amorphous InGaZnO4 of low density (5.24 g/cm³), O atom (bonded to 1 In, 1 Ga and 2 Zn; 2.99 Å from the defect) at an O vacancy (charge +2; the missing O was bonded to 1 In, 1 Ga and 2 Zn; nearest metals In at 2.3 Å, Zn at 2.4 Å, Zn at 2.5 Å, Ga at 2.8 Å and Zn at 3.4 Å) by r²SCAN (remark: not checked against measurements; a learned potential made the glass; without the cell's charged background, about 0.2 eV higher per unit of positive charge; with the core hole its sign may differ) → initial-state O 1s binding energy relative to the average for oxygen in the defect-free film 0.47 eV, defect-induced initial-state shift in the O 1s binding energy of the same atom 0.41 eV